Calculated properties

Within rev-vdW-DF2//r2SCAN+rVV10, isopropoxodimethylaluminium adsorbed on a full inhibitor layer of acetic acid (bound by AcOH + OH* → C2H3O2* + H2O; 3.4 per nm²), less one molecule per cell, on non-crystalline SiO2 with 4.1 surface OH groups per square nanometer (1.45 nm² supercell) (remark: not checked against measurements; one patch of a glass that a learned potential made; the slab has a lower form) is found to have an adsorption energy of the intact molecule, negative when bound of -1.25 eV.
Within rev-vdW-DF2//r2SCAN+rVV10, bis(diethylamino)silane adsorbed on a full inhibitor layer of (dimethylamino)trimethylsilane (bound by SiMe3(NMe2) → SiC5H14N* + ½ H2; 2.0 per nm²), less one molecule per cell, on Mo (110), bare (1.54 nm² supercell) (remark: not checked against measurements) is found to have an adsorption energy of the intact molecule, negative when bound of -3.04 eV.
Within r2SCAN+rVV10, MoCl5 adsorbed on a full inhibitor layer of diethyl disulfide (bound by Et2S2 → 2 C2H5S*; 2.7 per nm²) on W (110), bare (1.48 nm² supercell) (remark: not checked against measurements; the inhibitors move aside, over an unknown barrier) is found to have an adsorption energy of the intact molecule, negative when bound of -3.95 eV.
Within r2SCAN+rVV10, tetrakis(dimethylamido)titanium adsorbed on a full inhibitor layer of bis(dimethylamino)dimethylsilane (bound by SiMe2(NMe2)2 → SiC6H17N2* + ½ H2; 1.9 per nm²) on bare Ru(0001) (1.57 nm² cell) (remark: not checked against measurements) is found to have an adsorption energy of the intact molecule, negative when bound of -0.69 eV.
Trimethoxy(propyl)silane adsorbed on hydroxylated monoclinic ZrO2(-111), with 4.5 bridging OH per nm² (1.33 nm² cell) was studied in ωB97M-V//r2SCAN+rVV10 (remark: not checked against measurements; includes a rearrangement of the surface), where its adsorption energy of the intact molecule, negative when bound equals -2.33 eV.
Bis(ethylbenzene)molybdenum adsorbed on a full inhibitor layer of acetic acid (bound by AcOH → C2H3O2* + ½ H2; 5.6 per nm²) on bare (100) face of TiN (1.78 nm² supercell) was studied in r2SCAN+rVV10 (remark: not checked against measurements), where its adsorption energy of the intact molecule, negative when bound equals -0.60 eV.
H2 adsorbed on amorphous Al2O3 with 7.2 OH per nm², carrying the product of MoF6 → MoF5* + F* (with one of the surface's O pulled off it and onto the Mo in the product's settled form, so that the unit has no bond to the surface) (1.11 nm² cell) was studied in r2SCAN+rVV10 (remark: not checked against measurements; one patch of a glass that a learned potential made; the precursor's own reaction is doubtful; the slab has a lower form), where its adsorption energy of the intact molecule, negative when bound equals -0.11 eV.
Within optB88-vdW//r2SCAN+rVV10, RuO4 adsorbed on H-passivated 4H-SiC(0001) with one H atom per top-layer Si (0.98 nm² supercell) (remark: not checked against measurements; on the hexagonally stacked one of this polytype's two terraces) is found to have an adsorption energy of the intact molecule, negative when bound of -0.33 eV.